Re(0001) with 1.0×10¹⁴ O/cm² on its terrace, etch step *ReO + *O → ReO2(g) (the Re is an adatom, and takes O from the terrace), surface area of 1.05 nm² per cell / r2SCAN+rVV10 / rhenium-oxygen distance in the transition-state geometry, for the bond that forms 2.72 angstrom / Re–O separation at the saddle point (shortest of 3 bonds broken in the reaction) 2.03 angstrom / length of the longest of 3 scissile Re-O bonds in the transition-state geometry 2.07 angstrom / lower bound on the magnitude of the transition-state imaginary frequency 82 cm^-1